Simulation summary

Ag3GaO3 (space group R32, rhombohedral)
functional: WC
formation energy: -0.49 eV per atom

ordered In0.75Ga0.25P (space group Cmmm, orthorhombic)
functional: r2SCAN
softest optical mode frequency at q = 0 (negative if unstable): -48.93 cm-1